DFT (PBEsol) predicts that MgGa2SiAs4 in I-42m (remark: doubtful) has a one-third of the trace of the high-frequency dielectric tensor of 12.45, a mean κ_lat (T = 300 K) of 16.21 W/mK, a lattice thermal conductivity κ⊥ (normal to c) at 300 K of 16.22 W/mK, a κL along the c axis at 300 K of 16.19 W/mK, a mean phonon thermal conductivity κph at 300 K, excluding phonon-isotope scattering of 16.36 W/mK and a n_avg (long-wavelength limit, mean over directions) of 3.528.

DFT (PBEsol) gives tetragonal InVO4 in I41/a, #88 a one-third of the trace of the high-frequency dielectric tensor of 5.977, a n_avg (long-wavelength limit, mean over directions) of 2.445 and a Δn (ne − no) of -0.152.

r2SCAN meta-GGA gives NbPO5 in P4/nmm a one-third of the trace of the high-frequency dielectric tensor of 3.805, a n_avg (long-wavelength limit, mean over directions) of 1.951 and a Δn (ne − no) of -0.032.

DFT-LDA predicts that monoclinic ordered Si0.25Ge0.75N in Pm, #6 has a one-third of the trace of the high-frequency dielectric tensor of 6.095 and a n_avg (long-wavelength limit, mean over directions) of 2.469.

DFT (PBEsol) predicts that monoclinic ZnSiPSb in Cc, #9 (remark: doubtful) has a one-third of the trace of the high-frequency dielectric tensor of 14.36 and a n_avg (long-wavelength limit, mean over directions) of 3.789.

r2SCAN meta-GGA gives Cs3BS2O in Pm a one-third of the trace of the high-frequency dielectric tensor of 2.251 and a n_avg (long-wavelength limit, mean over directions) of 1.500.

DFT (PBEsol) gives monoclinic AgGaSe2O8 in C2/m, #12 (remark: doubtful) a one-third of the trace of the high-frequency dielectric tensor of 3.941 and a n_avg (long-wavelength limit, mean over directions) of 1.985.

r2SCAN+D4 gives rhombohedral RbLi2BiCl6 in R-3, #148 a one-third of the trace of the high-frequency dielectric tensor of 2.711, a n_avg (long-wavelength limit, mean over directions) of 1.647 and a Δn (ne − no) of -0.162.

DFT (PBEsol) predicts that PtGeS in P213 has a one-third of the trace of the high-frequency dielectric tensor of 18.64, a n_avg (long-wavelength limit, mean over directions) of 4.318 and a Δn (ne − no) of 0.000.

r2SCAN+D3(BJ) gives monoclinic Cd2MgBeS2Se2 in Pm, #6 a one-third of the trace of the high-frequency dielectric tensor of 5.205 and a n_avg (long-wavelength limit, mean over directions) of 2.281.

DFT (PBEsol) gives HfPb2O6 in P-31m (remark: doubtful) a one-third of the trace of the high-frequency dielectric tensor of 6.471 and a n_avg (long-wavelength limit, mean over directions) of 2.544.

PBEsol+U gives KMg2BO3Br2 in R32 a one-third of the trace of the high-frequency dielectric tensor of 2.398, a n_avg (long-wavelength limit, mean over directions) of 1.549 and a Δn (ne − no) of 0.002.

r2SCAN+D3(BJ)-ATM predicts that Cs3NaMoWO8 in P3m1 (+1% biaxial strain in the (0001) plane, other dimensions held) has a one-third of the trace of the high-frequency dielectric tensor of 2.688, a n_avg (long-wavelength limit, mean over directions) of 1.639 and a Δn (ne − no) of 0.033.

DFT (PBEsol) gives Ba2Ca4P2SbAs in I4mm a one-third of the trace of the high-frequency dielectric tensor of 6.856, a n_avg (long-wavelength limit, mean over directions) of 2.618 and a Δn (ne − no) of -0.064.

DFT (PBEsol) predicts that triclinic Bi3SbO8 in P-1, #2 has a one-third of the trace of the high-frequency dielectric tensor of 6.548 and a n_avg (long-wavelength limit, mean over directions) of 2.559.

r2SCAN meta-GGA predicts that triclinic TlTeS in P1, #1 (+0.75% (001) biaxial strain) (remark: doubtful) has a one-third of the trace of the high-frequency dielectric tensor of 9.992 and a n_avg (long-wavelength limit, mean over directions) of 3.161.

EV93 predicts that Rb4H2O2BrCl in Pm has a one-third of the trace of the high-frequency dielectric tensor of 2.339 and a n_avg (long-wavelength limit, mean over directions) of 1.530.

r2SCAN meta-GGA predicts that orthorhombic ordered MgS0.25Te0.75 in Pmm2, #25 has a one-third of the trace of the high-frequency dielectric tensor of 4.774 and a n_avg (long-wavelength limit, mean over directions) of 2.185.

DFT (PBEsol) predicts that monoclinic LuYTl2Te3S in Pm, #6 (at the lattice parameters of LaYTl2Te3S) (remark: doubtful) has a one-third of the trace of the high-frequency dielectric tensor of 9.321 and a n_avg (long-wavelength limit, mean over directions) of 3.053.

r2SCAN+D3(BJ) gives KGaGeSe2S2 in C2 a one-third of the trace of the high-frequency dielectric tensor of 4.984 and a n_avg (long-wavelength limit, mean over directions) of 2.233.

In experiments on NaH (Fm-3m), the refractive index is 1.47 (at 589 nm, 298 K). r2SCAN meta-GGA predicts that hexagonal NaH in P63/mmc, #194 has a one-third of the trace of the high-frequency dielectric tensor of 2.885, a n_avg (long-wavelength limit, mean over directions) of 1.698 and a Δn (ne − no) of -0.020.

DFT (PBEsol) predicts that monoclinic CsMg2Cl5 in C2, #5 has a one-third of the trace of the high-frequency dielectric tensor of 2.463 and a n_avg (long-wavelength limit, mean over directions) of 1.569.

DFT (PBEsol) gives monoclinic LuSc3N2O3 in Cm, #8 a one-third of the trace of the high-frequency dielectric tensor of 6.034 and a n_avg (long-wavelength limit, mean over directions) of 2.457.

PBEsol+D3(BJ) predicts that hexagonal YTeF in P63mc, #186 (remark: doubtful) has a one-third of the trace of the high-frequency dielectric tensor of 7.221 and a n_avg (long-wavelength limit, mean over directions) of 2.687.

EV93 gives rhombohedral LiTaSe3 in R3c, #161 (remark: doubtful: the cells may differ in a second way, such as a distortion that only some of them made, so their differences needn't come from the stated change) a one-third of the trace of the high-frequency dielectric tensor of 14.87.

AM05 predicts that monoclinic RbK2NaBr4 in P2/m, #10 (+3% (001) biaxial strain) has a one-third of the trace of the high-frequency dielectric tensor of 2.570 and a n_avg (long-wavelength limit, mean over directions) of 1.603.

r2SCAN meta-GGA predicts that monoclinic Na5CuO4 in C2/m, #12 (remark: doubtful) has a one-third of the trace of the high-frequency dielectric tensor of 3.597 and a n_avg (long-wavelength limit, mean over directions) of 1.897.

DFT (PBEsol) gives tetragonal BaSrSn2N4 in I-4, #82 (+1% uniaxial strain parallel to [110]) (remark: doubtful) a one-third of the trace of the high-frequency dielectric tensor of 6.823 and a n_avg (long-wavelength limit, mean over directions) of 2.612.

r2SCAN+D3(BJ) gives In2B3N5 in I-4m2 (at 2 GPa) (remark: doubtful) a one-third of the trace of the high-frequency dielectric tensor of 6.976 and a n_avg (long-wavelength limit, mean over directions) of 2.641.

DFT (PBEsol) gives orthorhombic CdZn2S2Se in C222, #21 (remark: doubtful) a one-third of the trace of the high-frequency dielectric tensor of 8.679 and a n_avg (long-wavelength limit, mean over directions) of 2.946.

r2SCAN+D4 gives monoclinic Na2LiAgAu2C6 in C2, #5 a one-third of the trace of the high-frequency dielectric tensor of 4.046 and a n_avg (long-wavelength limit, mean over directions) of 2.011.

r2SCAN meta-GGA predicts that Cs2PdPt2Se4 in Fmmm (remark: doubtful) has a one-third of the trace of the high-frequency dielectric tensor of 6.425 and a n_avg (long-wavelength limit, mean over directions) of 2.535.